Computed values

At the GGA-PBEsol level, Al₄TeS₃Se₂ [Cm] shows an electron effective mass m* of 0.35 mₑ.

According to DFT-LDA, a neutral cadmium-on-tellurium antisite defect (next to 6 Pb) in CdPb₂SeTe₂ [P3m1] (24-atom supercell) has a calculated ε(lowest unoccupied) − ε(highest occupied) of 0.000 eV.

According to PET-OMat-S+D3(BJ) (machine-learned potential), In₇Te₁₀ [R32] has an E_f of -0.27 eV atom⁻¹.

According to DFT-LDA, substitutional lead on the indium site in diindium selenide (In₂Se) [P6₃/mmc] (substituted fraction x = 1/16) has a density of states N(E) averaged over approximately E_F ± 0.4 eV of 0.376 states/eV per atom.